When CrB-type ThRu is calculated with the Boltzmann equation for a metal (r2SCAN, scaled by Ziman's formula, with PBEsol's spin-orbit correction), the electrical resistivity due to phonon scattering at 77 K in the Ziman approximation, using r2SCAN with any correction for spin-orbit interaction is 8.48 μΩ cm.